| Formula | Space group | System | Method | Remark | Result |
|---|---|---|---|---|---|
| monoclinic HfO2 | P21/c | Be on Hf's site, net spin 1 μB at charge -1 and 0 μB at charge -2 | HISS | it has rearranged away from the named sites; one charge is never the lowest (negative U); such values missed their lab check | relaxation energy (charge -1, from the geometry of charge -2) 1.35 eV; Huang Rhys factor (charge -1, from the geometry of charge -2) 40; effective phonon energy (charge -1, along the -1/-2 configuration coordinate) 29 meV; relaxation energy (charge -2, from the geometry of charge -1) 1.56 eV; Huang Rhys factor (charge -2, from the geometry of charge -1) 42; effective phonon energy (charge -2, along the -1/-2 configuration coordinate) 33 meV |
| gas-phase reaction InMe2(NMe2) → InMe(NMe2) + Me | - | - | a collision-limit estimate on ωB97M(2)//PBE0-D3(BJ) | not checked against measurements | log10 of an upper bound on the high-pressure rate constant in s⁻¹ (200 °C) -11.7; log10 of an upper bound on the high-pressure rate constant in s⁻¹ (300 °C) -6.4; log10 of an upper bound on the high-pressure rate constant in s⁻¹ (400 °C) -2.7 |
| single Fe atom on freestanding 1T-PtS₂ monolayer with one S vacancy in the top S layer | - | - | HSE06+rVV10 on r²SCAN+rVV10 geometries | the same calculation in r2SCAN+rVV10 missed its lab check; a lower state that displaces an atom of the sheet isn't counted | binding energy (at its deepest site, against the free atom, positive if bound) 3.73 eV; energy relative to an adatom on the pristine sheet (at its deepest site) -2.15 eV |
| one excess Co atom in hydrogenated a-SiN at 20 at.% H | - | charge q = -1, E_F − E_VBM = E_g/2, mean of the per-cell minimum-energy sites | HSE06 on r²SCAN geometries | not checked against measurements; the glass is a bond-switching model; this method may prefer other sites | solution energy (against a free Co atom) -1.44 eV |
| perovskite-phase SrTiO₃ with Zr occupying 2 of the Ti sites in 8 formula units | - | one quasi-random cell, stress-free, space group Cmc21, pseudocubic axes a ≤ b ≤ c, single domain at 0 K and fixed strain | DFT (LDA) | the same calculation in r2SCAN+rVV10 missed its lab check; the cell is polar, so this may be a frozen ferroelectric's response; its symmetry isn't settled; omits the quantum motion that keeps real SrTiO3 non-polar | permittivity between fields of ±1 MV/cm (along b) 166; polarization induced by 1 MV/cm (along b) 14.57 μC/cm²; energy density stored at 1 MV/cm (along b) 4.33 J/cm³ |
| zinc-blende SiGe | F4̄3m | silicon vacancy defect, an ordered alloy, charge +1, spin 1/2, about C3v symmetry, nucleus: Si with 4 Ge at 2.40 to 2.41 Å, 2.41 Å from the atom with the most spin, mean of 3 alike | DD-PBE0 on HSE06 geometries | sensitive to the k-mesh; the isotropic part lacks core polarization | isotropic ²⁹Si hyperfine coupling a -9.93 MHz; axial ²⁹Si hyperfine coupling b (A∥ = a + 2b) -4.11 MHz |
| CH₃NCCH₂ on the Sc/Si-terminated ScSi(010) surface (c < a < b setting) | - | - | RPBE//rev-vdW-DF2 | the same calculation in rev-vdW-DF2 missed its lab check | adsorption energy (negative if bound) -1.61 eV; formation energy (against CH4(g), NH3(g) and H2(g)) 3.76 eV |
| 3C-SiC | F4̄3m | hydrogen in an interstitial position next to a silicon vacancy defect, 3C polytype, charge 0, spin 3/2, about C3v symmetry, nucleus: Si with 4 C at 1.85 to 1.89 Å, 1.85 Å from the atom with the most spin, mean of 6 alike | r²SCAN on HSE06 geometries | a state with opposed spins is lower; not HSE06's ground state; the isotropic part lacks core polarization | isotropic ²⁹Si hyperfine coupling a 11.0 MHz; axial ²⁹Si hyperfine coupling b (A∥ = a + 2b) 0.16 MHz |
| cubic GaAs | - | silicon in an interstitial position, 1E20 defects/cc, defect charge +2, free-carrier scattering off | PBEsol (partly with r²SCAN force constants) + T-matrix and Boltzmann transport | the same calculation in r2SCAN missed its lab check on dopants that give free carriers; the defect's scattering is probably a little low; from a small supercell, whose images affect the defect strongly | mean phonon-defect scattering rate from the force-constant change alone (0.5 THz) 0.012 ns⁻¹; mean phonon-defect scattering rate from the force-constant change alone (1 THz) 0.23 ns⁻¹; mean phonon-defect scattering rate from the force-constant change alone (1.5 THz) 4.7 ns⁻¹; mean phonon-defect scattering rate from the force-constant change alone (2 THz) 39 ns⁻¹; mean phonon-defect scattering rate from the force-constant change alone (3 THz) 73 ns⁻¹; mean phonon-defect scattering rate from the force-constant change alone (4 THz) 320 ns⁻¹ |
| dissociation step [In(C₂H₆O₇P₂)(H₂O)₄]⁺ = [In(C₂H₆O₇P₂)(OH)(H₂O)₃] + H⁺ (aqueous) | - | ligand, in any protonation state: 1-hydroxyethane-1,1-diphosphonate | ωB97M-V/SMD//B3LYP-D4 with no outer waters and a literature proton hydration energy | this method missed its lab check; the method's mean absolute error on like measurements is 4.1 log units | pKa at 25 °C 1.1; standard Gibbs energy of reaction at 25 °C 6.0 kJ/mol |
| gaseous RuO⁺ | - | doublet, cation of: ruthenium monoxide | r²SCAN-D4//ωB97X-D3(BJ) | a ground state's spin is unsure | electronic energy of the quartet relative to the doublet -0.39 eV |
| the reaction CH2CH(CH)O* → CH2CH(C)O* + H* on Mo(321) | - | - | RPBE//rev-vdW-DF2 | not checked against measurements | reaction energy (each species adsorbed separately) -0.94 eV |
| amorphous Ga-Zn oxide (Ga:Zn = 1:1) | - | O atom (of a hydroxyl; neighbours Zn at 1.95 Å (which has 4 O), Zn at 1.95 Å (4 O), Zn at 2.35 Å (4 O); H at 0.970 Å; 0.97 Å from the defect) at interstitial H (charge +1; as a hydroxyl; nearest metals Zn at 2.3 Å, Zn at 2.4 Å, Zn at 2.5 Å, Zn at 2.8 Å and Zn at 3.2 Å) | LAK on r²SCAN geometries | such values missed their lab check; a learned potential made the glass | quadrupole coupling C_Q of ¹⁷O -6.77 MHz; field-gradient asymmetry η 0.55 |
| B32 CdLi | - | r2SCAN-relaxed structure | r²SCAN with spin–orbit coupling | - | mean Fermi velocity 11.4 ×10⁵ m/s |
| the gas-phase dissociative electron attachment e⁻ + Ge(SiMe3)Cl3 → Ge(SiMe3)Cl2⁻ + Cl | - | - | r²SCAN-D4//ωB97X-D3(BJ) | not checked against measurements | thermochemical threshold energy at 0 K 1.38 eV |
| an isolated pair of neutral Li and Tl atoms | - | lowest electronic state found, positive if the Tl end is positive | scalar-relativistic r²SCAN | - | dipole moment (0.9 Å apart) -3.12 D; dipole moment (1 Å apart) -2.74 D; dipole moment (1.1 Å apart) -2.46 D; dipole moment (1.2 Å apart) -2.28 D; dipole moment (1.3 Å apart) -2.18 D; dipole moment (1.4 Å apart) -2.14 D |
| rutile SnO2 | P42/mnm | N on O's site next to interstitial H, charge +1, spin 1/2, about Cs symmetry, nucleus: N with 3 Sn at 2.10 to 2.13 Å, part of the defect and with the most spin | PBEsol on HSE06 geometries | a lower, rearranged state exists | isotropic ¹⁴N hyperfine coupling a 23.8 MHz; axial ¹⁴N hyperfine coupling b (A∥ = a + 2b) 37.6 MHz; quadrupole coupling eQVzz/h of ¹⁴N 3.38 MHz; net spin on the atom (in its Voronoi cell) 0.849 electrons |
| initially bare Ge(100), with buckled dimers (p(2×2)), after adsorbing 6.3 Cl per nm² | - | removal of one surface atom as GeCl2(g), 1.28 nm² cell | rev-vdW-DF2//r²SCAN+rVV10 | not checked against measurements; an upper bound | removal energy (at the easiest site found, with any ligands taken from the surface) 2.63 eV |
| bixbyite In₂O₃ | Ia3̄ | boron substitutional on indium, 24d site, 6-fold O coordination, mean distance 2.19 Å | r²SCAN with HSE06 band edges + a polaron self-interaction correction | a charge may not be stable; the host's gap may be too narrow; the carriers probably lie mostly on the host's atoms | transition level above valence band (+1/0) 1.08 eV; transition level below conduction band (+1/0) 1.52 eV |
| gaseous VO(OMe)⁺ | - | cation of: methoxooxovanadium | ωB97M-V//ωB97X-D3(BJ) | - | ground-state spin multiplicity 2 |
| AlN in the flat-layer P6_3/mmc-type hexagonal structure (planarity imposed), 8.33% of cation sites occupied by In | - | pinned to the wurtzite polymorph's (0001) surface mesh, biaxial in-plane strain of +2%, cation disorder from a single Al₄₄In₄N₄₈ SQS | DFT (PBEsol) | not checked against measurements | energy relative to the wurtzite film 294.2 meV per formula unit |
| W (110), bare | - | reaction CH3S* → CH3* + S* at a full inhibitor layer of methanethiol (bound by MeSH → CH3S* + ½ H2; 8.1 per nm²), cell footprint 1.48 nm² | transition-state theory on optB88-vdW//r²SCAN+rVV10 | r2SCAN+rVV10 missed its lab check on layers' densities and losses; a higher saddle may lie on the way; other bonds change too; the products may lie far above their lowest places | log10 of the reverse rate constant in s⁻¹ (250 °C) 6.9 |
| ZB InP | - | silicon in an interstitial position, 1E20 defects/cc, defect charge +2, free-carrier scattering off | PBEsol (partly with r²SCAN force constants) + T-matrix and Boltzmann transport | the same calculation in r2SCAN missed its lab check on dopants that give free carriers; the defect's scattering is probably a little low | reduction of the lattice thermal conductivity at 300 K 57 %; added thermal resistivity at 300 K 26 m K/kW |
| selenium–tin neutral-atom pair in isolation | - | for the lowest-energy unrestricted determinant found | scalar-relativistic r²SCAN | - | net number of unpaired spins (0.3 Å apart) 2; net number of unpaired spins (0.35 Å apart) 0.00; net number of unpaired spins (0.4 Å apart) 2; net number of unpaired spins (0.45 Å apart) 4; net number of unpaired spins (0.6 Å apart) 2; net number of unpaired spins (0.7 Å apart) 0.00 |